one sulfur atom introduced into the amorphous TiN structure, mean over cells, most stable site half filled in equilibrium with ideal triplet S2 gas / DFT-r2SCAN (remark: not checked against measurements; a site's energy may be too low, if the glass itself settled; a most stable site has a host atom moved to another place, and a lower one may have been missed; a learned potential made the glass) / lg(p_gas/bar) at 25 °C: -95.0 / lg(p_gas/bar) at 100 °C: -73.9 / lg(p_gas/bar) at 400 °C: -36.6
an extra O atom in amorphous Ru46W28N26, mean over cells, most stable site half filled in equilibrium with ideal triplet O2 gas / DFT-r2SCAN (remark: not checked against measurements; a site's energy may be too low, if the glass itself settled; a most stable site has a host atom moved to another place, and a lower one may have been missed; the glass itself settled at a site, which makes this unsure; a learned potential made the glass) / lg(p_gas/bar) at 25 °C: -69.1 / lg(p_gas/bar) at 100 °C: -53.3 / lg(p_gas/bar) at 400 °C: -25.3
one oxygen atom introduced into the amorphous W2C structure, mean over cells, most stable site half filled in equilibrium with ideal triplet O2 gas / PBEsol on rescaled r2SCAN geometries (remark: not checked against measurements; a most stable site has a host atom moved to another place, and a lower one may have been missed; a learned potential made the glass) / lg(p_gas/bar) at 25 °C: -73.6 / lg(p_gas/bar) at 100 °C: -56.8 / lg(p_gas/bar) at 400 °C: -27.2